[MACE-MPA-0 (machine-learned potential)] InAl4As4Sb in Imm2, +2.4% uniaxial strain along [100], other dimensions held: E_strained − E_unstrained = 4.872 meV atom⁻¹, uniaxial stress (tension positive) = 2.471 GPa
[DFT-PBEsol] RbNb2O5 in Cmmm: average DOS within approximately ±0.2 eV of the Fermi level = 0.209 states/eV per atom
[SevenNet-l3i5 (machine-learned potential)] CdSbSnBr in Pmmn, +1.5% uniaxial strain along [010], other dimensions held: E_strained − E_unstrained = 1.013 meV atom⁻¹, uniaxial stress (tension positive) = 0.710 GPa
[DFT-PBEsol] Pd3In4 in I4/mmm: E_form = -0.43 eV per atom
[optB88-vdW] Li2BiPO6 in P4/m, at 6 GPa: average volume per atom = 10.9 Å^3/atom
[PET-MAD-S 1.6 (machine-learned potential)] ordered Ga0.5Al0.5N in P3m1, P3m1 order with 25% unlike pairs: average volume per atom = 10.9 Å^3/atom
[DFT-PBEsol] AgMn4O8 in R-3m, +2.4% uniaxial strain along [11-20]: largest local spin magnetic moment μ_spin = 2.629 μ_B, E_strained − E_unstrained = 4.602 meV atom⁻¹, uniaxial stress (tension positive) = 5.373 GPa
[DFT (LDA)] ordered InP0.25As0.75 in Pmm2, +3.6% biaxial strain in the (001) plane (remark: doubtful): E_strained − E_unstrained = 15.01 meV atom⁻¹